Computed values

1. tetragonal BaLaCo2O5 (P4/mmm): r2SCAN density of states within about 0.4 eV of the Fermi level 0.532 states/eV per atom, spin polarisation near the Fermi level -71.28 %, largest spin moment on one atom 2.405 μB
2. monoclinic Zr3FeSi3 (C2/m): LDA density of states within about 0.4 eV of the Fermi level 0.546 states/eV per atom
3. D019 MoCo3: BLYP density of states within about 0.4 eV of the Fermi level 1.007 states/eV per atom, spin polarisation near the Fermi level -0.81 %, largest spin moment on one atom 0.201 μB
4. rhombohedral SrMg2Pt (R3m): rev-vdW-DF2 density of states within about 0.4 eV of the Fermi level 0.516 states/eV per atom